{"compound": "BaCu2P4", "space_group": "I4/mmm, no. 139", "method": "r2SCAN", "average volume per atom [Å3/atom]": 19.0}
{"compound": "Li2GaVO4", "space_group": "I-4, no. 82", "method": "PBEsol", "Hill-averaged shear modulus GH [GPa]": 34.42, "modulus of elasticity (Hill average) [GPa]": 91.24, "C11 [GPa]": 100.4, "C12 [GPa]": 72.41, "C13 [GPa]": 79.51, "C33 [GPa]": 132.0}
{"compound": "CaAuZn2", "space_group": "R3m, no. 160", "method": "PBEsol", "C13 [GPa]": 22.80, "C33 [GPa]": 56.31, "C44 [GPa]": 15.25, "free-carrier plasma energy averaged over all directions [eV]": 6.412, "in-plane Drude plasma frequency [eV]": 7.050, "Drude ħω_p (c-axis component) [eV]": 4.890}
{"compound": "ZrGa2", "space_group": "P6/mmm, no. 191", "method": "PBEsol", "electronic density of states near the Fermi level (within about 0.2 eV) [states/eV per atom]": 0.187, "Fermi-surface average of vF [10⁵ m/s]": 4.671}
{"compound": "Ac4SeS3Br4", "space_group": "I-42m, no. 121", "method": "PBEsol", "average volume per atom [Å3/atom]": 31.3}
{"compound": "barium hexafluorostannate", "space_group": "Fm-3m, no. 225", "method": "HSE06+BSE", "EB of the lowest-lying direct exciton [eV]": 3.324, "photon energy of the first optically allowed exciton resonance [eV]": 5.634, "589 nm refractive index with excitonic contributions included": 1.423}
{"compound": "Rh6CuNiAl4", "space_group": "I4/mmm", "method": "MACE-MPA-0 (machine-learned potential)", "remark": "doubtful: the cell and its end members may not have kept one structure", "energy relative to the composition-weighted average of Rh3CuAl2 and Rh3NiAl2 in their P4/mmm forms [meV atom⁻¹]": 3.537}
{"compound": "InAl3Sb2As2", "space_group": "Cm", "system": "-1.6% biaxial strain in the (010) plane", "method": "HSE06", "average volume per atom [Å3/atom]": 26.7}
{"compound": "TaNbCSe2", "space_group": "P3m1", "method": "rVV10", "formation energy from the elements [eV/atom]": -0.76}
{"compound": "Ag3AuSe2", "space_group": "R32, no. 155", "system": "-1% uniaxial strain along [11-20]", "method": "PET-MAD-S 1.6 (machine-learned potential)", "remark": "without LO-TO splitting", "highest phonon wavenumber at q = 0 (without LO–TO splitting) [1/cm]": 201}
{"compound": "Cs2Hg3Pb2S8", "space_group": "P-1, no. 2", "method": "HSE12s", "theoretical direct band gap [eV]": 2.160, "mh* (harmonic average over directions) [m₀]": 1.253}
{"compound": "half-Heusler ScAuSn", "space_group": "F-43m, no. 216", "system": "at 1.5 GPa", "method": "PBEsol", "remark": "without LO-TO splitting", "highest phonon wavenumber at q = 0 (without LO–TO splitting) [1/cm]": 214}
{"compound": "TaGe", "space_group": "Cmcm, no. 63", "system": "on the lattice of HfGe", "method": "HSE06", "electronic density of states near the Fermi level (within about 0.2 eV) [states/eV per atom]": 0.505}
{"compound": "ordered Sc0.5Ga0.25Al0.25N", "space_group": "C2/m, no. 12", "system": "at 4 GPa", "method": "r2SCAN", "theoretical direct band gap [eV]": 2.047}
{"compound": "Cu2HgPbS4", "space_group": "I-42m, no. 121", "method": "vdW-DF-C09", "formation energy from the elements [eV/atom]": -0.32}
{"compound": "MoZn2Al", "space_group": "P4/mmm", "method": "PET-OMAD-S (machine-learned potential)", "average volume per atom [Å3/atom]": 14.0}
{"compound": "ZrCuIn", "space_group": "F-43m, no. 216", "system": "on the lattice of ZrAuIn", "method": "PBEsol", "theoretical energy band gap [eV]": 0.00}
{"compound": "Ag2S", "space_group": "P212121", "method": "PBEsol", "theoretical energy band gap [eV]": 0.00, "experiment": "Ag2S (α, monoclinic): band gap 1.0 eV (298 K, approximate)"}
{"compound": "Zr3SeS5", "space_group": "R3, no. 146", "method": "optB88-vdW", "average volume per atom [Å3/atom]": 23.1}
{"compound": "Hf2TiO6", "space_group": "C2/m", "method": "PBEsol", "speed of sound (shear waves, polycrystal) [km s⁻¹]": 2.917, "ΘD (elastic) [K]": 409.2}
{"compound": "ZrIrRhNi", "space_group": "Pmmm, no. 47", "method": "HSE06", "theoretical energy band gap [eV]": 0.00}
{"compound": "VMoGe4", "space_group": "C2/m, no. 12", "method": "PET-OMat-S (machine-learned potential)", "average volume per atom [Å3/atom]": 15.1}
{"compound": "Zn4SeTe3", "space_group": "P4/mmm", "method": "MS2", "remark": "doubtful: it includes the strain energy of another functional's geometry", "formation energy from the elements [eV/atom]": -0.18}
{"compound": "CuSiNS", "space_group": "P6_3mc, no. 186", "method": "BEEF-vdW", "formation energy from the elements [eV/atom]": 0.48}
{"compound": "Y2CuNi", "space_group": "P4/mmm, no. 123", "method": "HSE12", "electronic density of states near the Fermi level (within about 0.2 eV) [states/eV per atom]": 0.594}
{"compound": "ordered BaSn0.25Ge0.75O3", "space_group": "P1, no. 1", "method": "r2SCAN", "formation energy from the elements [eV/atom]": -2.42}
{"compound": "SnGe4Si7", "space_group": "P3m1, no. 156", "method": "PET-OMat-S (machine-learned potential)", "remark": "without LO-TO splitting", "highest phonon wavenumber at q = 0 (without LO–TO splitting) [1/cm]": 468}
{"compound": "RbNa2H3", "space_group": "Immm, no. 71", "method": "LDA", "remark": "doubtful", "mh* (harmonic average over directions) [m₀]": 1.458}
{"compound": "InAsS", "space_group": "P21/m", "method": "BEEF-vdW", "Hill-averaged shear modulus GH [GPa]": 20.38, "modulus of elasticity (Hill average) [GPa]": 49.01, "Hill-averaged Poisson ratio": 0.202, "polycrystalline longitudinal sound velocity [km s⁻¹]": 3.298, "speed of sound (shear waves, polycrystal) [km s⁻¹]": 2.015, "ΘD (elastic) [K]": 228.2}
{"compound": "LiCuGa2Se3S", "space_group": "Cm, no. 8", "method": "r2SCAN+D3(BJ)-ATM", "electron effective mass m* [m₀]": 0.17}
{"compound": "ZnBiTe", "space_group": "Pmn2_1, no. 31", "method": "r2SCAN+rVV10", "average volume per atom [Å3/atom]": 27.4}
{"compound": "Ag3AuTeSe", "space_group": "R3, no. 146", "system": "+0.8% biaxial strain in the (0001) plane", "method": "PBEsol", "theoretical energy band gap [eV]": 0.21}